First-principles data

Calculations on a (001)-oriented surface of MoSi2-type Au₂Al (4.4 Å film) with MACE-MPA-0 (machine-learned potential) yield a surface energy per unit area of 1.0 J m⁻².